Within r2SCAN+U, the (1 3 1) surface plane of BaNiO2 (Cmcm) (treated as non-magnetic) is found to have a surface energy per unit area of 1.09 J/m2.
BiAsO$_{4}$ (bismuth orthoarsenate) (P2$_{1}$/c) was studied in DFT-r2SCAN, where its B$_{0}$ equals 87 GPa.
Within DFT-r2SCAN, GaZnAsS (R3m) is found to have an E$_{f}$ of -0.68 eV per atom.
Within DFT-r2SCAN, Mg3Pt3Zn2 (Immm) is found to have an E$_{f}$ of -0.72 eV per atom.
Within DFT-r2SCAN, nickel selenide (Ni$_{2}$Se) (Cmcm) is found to have a calculated bandgap energy of 0.00 eV.
Within r2SCAN+rVV10, HgMgSi$_{2}$As$_{4}$ (I$\bar{4}$) is found to have a crystal density of 5.15 g/cm3, a signed distance to the hull of all other phases (positive above) of 18 meV/atom and an energy of cohesion of 3.28 eV per atom.
A (001) slab of Ni$_{2}$Dy$_{3}$B$_{2}$N$_{3}$ (I4/mmm) (no spin) was studied in DFT-r2SCAN, where its surface energy per unit area equals 1.24 J/m2.
Within DFT-HSE06, HfZr2N4 (Pnma) is found to have a calculated smallest direct gap of 0.64 eV and a calculated electronic band gap E$_{g}$ with SOC included of 0.64 eV.
The (0001) surface of Ni2O3 (R-3c) (slab: large) was studied in learned potential, on a structure that it relaxed and DFT didn't, where its MLIP adsorption energy of COOH at the MLIP-relaxed geometry, without DFT relaxation equals -2.30 eV, its MLIP adsorption energy of HCOO at the MLIP-relaxed geometry, without DFT relaxation equals 0.39 eV and its E$_{ads}$(COOH) − E$_{ads}$(HCOO) (MLIP energies, MLIP-relaxed geometry, no DFT relaxation) equals -2.685 eV.
Within DFT-HSE06, Ag2MgSiTe4 (I-4) is found to have a calculated bandgap energy of 1.78 eV.
SnZnCuAgTe$_{4}$ (I$\bar{4}$) was studied in DFT-r2SCAN, where its E$_{f}$ equals -0.26 eV per atom.
Within r2SCAN, against HSE06's band edges, the Cd$_{Al}$ defect in Al$_{17}$O$_{21}$N$_{3}$ (P1) is found to have an E$_{A}$ − E$_{V}$ of 1.67 eV, a depth ΔE of the deepest defect level from the closer of E$_{c}$ and E$_{v}$ of 1.67 eV, a peak emission energy E$_{em}$ of the defect of 3.01 eV and a classical capture barrier of 1.89 eV.
strontium rhodium zirconium oxide (Sr$_{8}$RhZr$_{7}$O$_{24}$) (P$\bar{1}$) was studied in r2SCAN0, where its V/N equals 13.4 A^3/atom.
Within DFT-r2SCAN, platinum indium silicide (Pt$_{7}$InSi$_{2}$) (I4/mmm) is found to have a V/N of 15.7 A^3/atom.
Within DFT-r2SCAN, a (311) slab of C15 Cu$_{2}$Mg (remark: on (311), O next to Mg, H to Cu) is found to have a r2SCAN E$_{act}$ for H$_{2}$O_ads dissociation of 0.40 eV and a r2SCAN transition-state energy for H$_{2}$O dissociation of -0.416 eV.
Within HSE06 (on a learned potential's structures, which DFT didn't relax again where its forces were small, with any size correction from that potential's own relaxations, and in HSE06's lattice), Ca$_{2}$Al$_{2}$O$_{5}$ (C2A) (Ima2) (remark: here with no correction for the supercell's size) is found to have a copper interstitial migration energy along the most favorable pathway (HSE06) of 0.456 eV.